Calculated properties

At the HISS+SOC level, an ultrathin sheet of Se1 V2 (P4/nmm) (3L) shows a work function of 4.15 eV.

At the PBEsol level, the (10-10) surface plane of Ba2 Cu1 Zn1 (P6_3/mmc) (11.6 Å thick) (remark: doubtful: the k-mesh, or the interpolation on it, may be too coarse) shows a work function of 2.61 eV.

According to PBEsol, a (010)-oriented film of Mo1 Ni1 Ru1 (~8 Å thick, indexed on the ordered crystal's axes, outermost Ni replaced by Co) has a work function of 4.94 eV.

According to HSE06, a (001)-oriented film of ordered Ba0.5Sr0.5 (t ≈ 10 Å, outermost Sr atoms replaced with Eu) (remark: doubtful: this k-mesh is coarse for a metal) has a work function of 2.32 eV.

At the rMS-RPBEl level, the (110) surface plane of Al1 Y8 (I4/mmm) (14.8 Å thick) shows a work function of 2.87 eV.

According to PBEsol, a (100) film of Ti2RuSi2 (about 9 Å thick (on the ordered crystal's own axes), with V for the outermost Ti) has a work function of 4.67 eV.

According to optB88-vdW, the (110) surface of V3Rh2Pt (P4/mmm) (7.6 Å film) has a work function of 4.87 eV.

According to vdW-DF-cx, the (100) surface of SrIr2SnSb (P4/nmm) (8.8 Å film) has a work function of 3.49 eV.

At the rSCAN level, the (110) surface plane of Heusler Co2MnGa (Fm-3m) (6.0 Å thick) shows a work function of 4.83 eV.

According to r2SCAN, the (110) surface plane of Cu1 O4 Y2 (Cmce) (4.9 Å thick) has a work function of 3.77 eV.

At the r2SCAN level, the (001) surface plane of P1 Rh1 Ta1 (Pnma) (14.3 Å thick) shows a work function of 4.38 eV.

According to r2SCAN, the (001) surface plane of Mo2 V1 (Cmcm) (13.0 Å thick) has a work function of 4.56 eV.

According to r2SCAN, the (110) surface of YScAg4 (P4/mmm) (10.1 Å film) has a work function of 3.80 eV.

At the PBEsol level, the (110) surface plane of Ag1 Mg1 Y2 (P4/mmm) (7.8 Å thick) shows a work function of 3.57 eV.

According to LDA, the (11-20) surface of InBiO2 (R-3m) (8.4 Å film) has a work function of 4.19 eV.

At the BEEF-vdW level, the (100) surface plane of Au1 Zr8 (I4/mmm) (9.6 Å thick) shows a work function of 3.59 eV.